Relaxed structures from a DFT study of gaseous NbF4(OtBu); name: (tert-butoxo)tetrafluoroniobium

They can include metastable forms and fragments. An ion may have rearranged or come apart. Learned potentials proposed many of the starting structures.

The neutral form of NbF4(OtBu) (4 C, 4 F, 9 H, 1 Nb and 1 O atoms, singlet), relaxed in ωB97X-D3(BJ):
19
pbc="F F F"
Nb 2.122 -1.235 0.225
F 1.852 -3.034 0.625
F 2.922 -1.802 -1.375
F 3.536 -0.034 0.4
F 1.787 -0.902 2.051
C -0.153 1.659 0.396
C -0.587 0.319 -0.19
C -1.441 -0.483 0.787
C -1.258 0.474 -1.55
O 0.629 -0.454 -0.426
H 0.515 2.187 -0.301
H 0.372 1.511 1.352
H -1.035 2.291 0.579
H -1.687 -1.469 0.364
H -0.909 -0.626 1.739
H -2.38 0.053 0.989
H -0.594 1.004 -2.25
H -1.503 -0.511 -1.973
H -2.188 1.052 -1.443

The cation of NbF4(OtBu) (4 C, 4 F, 9 H, 1 Nb and 1 O atoms, charge +1, doublet), relaxed in ωB97X-D3(BJ):
19
pbc="F F F"
Nb 2.177 -2.194 -0.619
F 2.912 -3.404 -1.798
F 1.406 -0.483 -0.922
F 3.541 -1.653 0.506
F 0.53 -2.955 -0.178
C 0.6 1.687 1.227
C -0.441 1.001 0.437
C -1.882 -0.906 0.237
C -0.962 1.57 -0.827
O -0.867 -0.096 0.912
H 1.452 1.906 0.563
H 0.916 1.093 2.093
H 0.197 2.661 1.555
H -1.553 -1.113 -0.788
H -1.934 -1.831 0.821
H -2.838 -0.367 0.262
H -0.602 0.935 -1.655
H -2.062 1.559 -0.847
H -0.59 2.59 -0.98

The anion of NbF4(OtBu) (4 C, 4 F, 9 H, 1 Nb and 1 O atoms, charge -1, doublet), relaxed in ωB97X-D3(BJ):
19
pbc="F F F"
Nb 2.129 -1.217 0.302
F 1.795 -3.001 0.891
F 2.898 -1.93 -1.379
F 3.593 -0.004 0.445
F 1.465 -0.551 2.077
C -0.09 1.594 0.397
C -0.522 0.274 -0.252
C -1.362 -0.562 0.722
C -1.326 0.555 -1.53
O 0.622 -0.464 -0.659
H 0.537 2.167 -0.306
H 0.495 1.39 1.305
H -0.967 2.209 0.666
H -1.634 -1.521 0.25
H -0.782 -0.77 1.632
H -2.29 -0.033 1
H -0.711 1.129 -2.241
H -1.608 -0.394 -2.012
H -2.243 1.128 -1.309

The neutral form of NbF3(OtBu) (4 C, 3 F, 9 H, 1 Nb and 1 O atoms, doublet), relaxed in ωB97X-D3(BJ):
18
pbc="F F F"
Nb 1.296 1.544 -1.625
F 0.395 3.187 -1.797
F 1.099 0.926 -3.387
F 2.798 2.149 -0.673
C -1.087 -1.379 -0.46
C -0.156 -0.434 0.297
C 0.612 -1.162 1.397
C -0.913 0.773 0.85
O 0.825 0.044 -0.646
H -1.848 -1.795 0.218
H -1.602 -0.844 -1.274
H -0.514 -2.21 -0.897
H -0.083 -1.565 2.15
H 1.311 -0.475 1.897
H 1.189 -1.997 0.97
H -1.666 0.454 1.586
H -1.434 1.314 0.043
H -0.221 1.469 1.35

The cation of NbF3(OtBu) (4 C, 3 F, 9 H, 1 Nb and 1 O atoms, charge +1, singlet), relaxed in ωB97X-D3(BJ):
18
pbc="F F F"
Nb 2.225 1.231 -0.882
F 3.642 0.116 -0.673
F 2.436 2.741 0.102
F 1.957 1.621 -2.635
C -1.092 -0.9 -1.047
C -0.489 -0.278 0.198
C -0.012 -1.29 1.222
C -1.317 0.848 0.786
O 0.798 0.408 -0.298
H -2.029 -1.403 -0.762
H -1.334 -0.137 -1.801
H -0.422 -1.655 -1.484
H -0.891 -1.824 1.614
H 0.491 -0.799 2.068
H 0.662 -2.032 0.77
H -2.257 0.422 1.17
H -1.573 1.599 0.024
H -0.797 1.333 1.625

The anion of NbF3(OtBu) (4 C, 3 F, 9 H, 1 Nb and 1 O atoms, charge -1, singlet), relaxed in ωB97X-D3(BJ):
18
pbc="F F F"
Nb 1.218 1.677 -1.729
F 1.264 3.049 -3.092
F 0.489 0.467 -3.051
F 2.3 2.787 -0.583
C -0.955 -1.184 -0.586
C -0.141 -0.339 0.401
C 0.713 -1.241 1.303
C -1.069 0.539 1.25
O 0.723 0.493 -0.32
H -1.646 -1.864 -0.058
H -1.533 -0.525 -1.253
H -0.277 -1.776 -1.22
H 0.084 -1.923 1.9
H 1.317 -0.622 1.985
H 1.4 -1.84 0.685
H -1.774 -0.073 1.84
H -1.641 1.212 0.592
H -0.473 1.161 1.936
